Computed values

According to r2SCAN+rVV10//rev-vdW-DF2, atomic Cl adsorbed on Co/Si-terminated CoSi(100) precovered with 3.2 Me-amd per nm² (1.56 nm² cell, Me-amd: N,N'-dimethylacetamidinate) (remark: the same calculation in rev-vdW-DF2 missed its lab check on clean surfaces; the layer rearranges into a lower form than its reference; the slab's lower magnetic state isn't used) has an E_ads (negative if bound) of -3.76 eV.

At the HISS level, an In–Lu defect pair (In_{Hf}–Lu_{Hf}) in monoclinic HfO2 (overall spin moment 0 μB when the defect charge is 0, 1 μB when it is -1) (remark: one charge is never the lowest (negative U)) shows a generalized coordinate change ΔQ, charge states 0/-1 of 6.33 amu^½ Å and a largest atomic displacement between the 0 and -1 charge states of 0.99 Å.

At the ωB97M-V/SMD//B3LYP-D4 level, OH⁻-mediated Si–O bond scission in the SiO2 model cluster SiF3-OSiH3 in water (6 additional explicit water molecules, 1 M etchant, associative mechanism) (remark: this method missed its lab check; in ωB97M-V/SMD it lies below a neighboring minimum, so is no barrier from that side) shows a ΔG(separated reactants → TS3) at 25 °C with 2 H transfers in TS3 of -29.8 kJ/mol and a ΔG‡ of TS4 (H transfer) measured from the separated reactants at 25 °C of -35.0 kJ/mol.

According to rev-vdW-DF2, an ordered monolayer of the alcohol C8H18O (R-OH → RO* + H*, R = octyl, H* on a surface anion) on clean rutile GeO2 (110) surface (4.2 molecules/nm², 3 per cell) (remark: not checked against measurements; sensitive to the slab's thickness; protons moved, so the layer isn't quite the equation's product) has an energy of reaction per attached molecule starting from the unfunctionalised substrate and the gas (negative if downhill) of -1.88 eV and a SAM formation energy per area vs the unfunctionalized surface and gas-phase precursor (favorable when negative) of -7.9 eV/nm².

According to DFT (r2SCAN), an In atom (bonded to 5 O; to 6 O without the defect; 2.42 Å from the defect) at an O vacancy with one H 2.4 Å away (charge -1; as H on metal; the missing O was bonded to 2 In and 2 Zn; the metals nearest to the vacant site are In at 1.8 Å, Zn at 2.2 Å, In at 2.4 Å, Zn at 2.4 Å and Zn at 3.5 Å) in indium zinc oxide (amorphous, 1 In per 2 Zn) (remark: not checked against measurements; a learned potential made the glass; it may ionize in a larger cell; metals trap two of the electrons, and in HSE06 such forms are almost never as stable as charge +1; without the cell's charged background, about 0.2 eV higher per unit of positive charge; with the core hole its sign may differ) has an In 1s binding energy shift in the initial-state approximation, relative to the In mean in the pristine film of -0.01 eV and an initial-state In 1s core-level binding energy shift relative to the same atom in the defect-free structure of 0.32 eV.

According to r2SCAN+rVV10, the reaction H2S(g) → S(surface) + H2(g) on initially bare Ge(100), with buckled dimers (p(2×2)), after adsorbing 0.8 S per nm² (1.28 nm² cell) (remark: this method missed its lab check on metals) has a mean energy of reaction for building up this coverage from zero of -0.83 eV.

According to RPBE//rev-vdW-DF2, the reaction Ni(tmeda)Cl2* → Ni(CH3N(CH2)CH2CH2N(CH3)CH3)Cl2* + H* on Al/Ni-terminated NiAl(110) precovered with 7.3 CH3 per nm² (1.64 nm² cell, tmeda: tetramethylethylenediamine) (remark: may be bound too weakly, as this method favours another spin; further bonds break past the saddle; the reactant is unbound in this method, so this means little) has an Ea from the adsorbed reactant of 1.44 eV.

According to transition-state theory with Eckart tunneling on PBE0-D3(BJ)//ωB97X-D3(BJ), the gas-phase protolysis Ga(CH3)3 + CH3C(O)OH → Ga(CH3C(O)O)(CH3)2 + CH4 (remark: the same calculation in ωB97M-V missed its lab check on rates; overstated, as the saddle lies below the reactants) has a log10 of the high-pressure-limit rate constant (cm³ molecule⁻¹ s⁻¹) at 100 °C of -10.3, a log10 of the high-pressure-limit rate constant (cm³ molecule⁻¹ s⁻¹) at 200 °C of -11.2, a log10 of the high-pressure-limit rate constant (cm³ molecule⁻¹ s⁻¹) at 300 °C of -11.8 and a log10 of the high-pressure-limit rate constant (cm³ molecule⁻¹ s⁻¹) at 400 °C of -12.1.

At the r2SCAN+rVV10 level, one Ga atom on free-standing monolayer 1H-MoSe2 with a vacancy of one Mo and three of its Se neighbours (cut from the upper face) (remark: not checked against measurements; leaving the opening costs more) shows a ΔE‡ for passage through the sheet from the most stable site of 0.88 eV.

At the hybrid DFT (HSE06) level, F occupying the oxygen site in a-InGaZnO4 cooled from the melt at 270 K/ps (in place of an O atom that was bonded to two Zn (1.87, 1.98 Å) and two In (2.08, 2.22 Å)) (remark: a learned potential made the glass; not checked against measurements; one site in one model) shows an energy of reaction of ½F2 with the oxygen vacancy of charge 0 to give a filled site of charge +1 (Fermi level at the bottom of the conduction band, negative if energetically favourable) of -4.84 eV and an energy of reaction of ½F2 with the oxygen vacancy of charge +2 to give a filled site of charge +1 (Fermi level at the bottom of the conduction band, negative if energetically favourable) of -5.54 eV.

According to HSE06 ΔSCF, an O atom (bonded to 2 Si at 1.60 to 1.61 Å with an angle of 162°; 4.4 Å from the defect's centre; 1.8 Å into the amorphous SiO2 from the interface) at a Si dangling bond (backed by three Si, a centre of the Pb family) (charge +1; 1.5 Å into the Si from the interface) in a stack of SiO2/Si(111) (model 2) (remark: atoms' shifts narrowly missed their lab check; one small model of the interface) has a defect-induced shift in the O 1s binding energy of the same atom of 0.37 eV.

At the optB86b-vdW on r2SCAN geometries level, substitutional Ru (Ru_{Al}) in Al (space group Fm-3m) (remark: not checked against measurements) shows a Ru defect formation energy (reference: elemental bulk Ru) of -1.47 eV.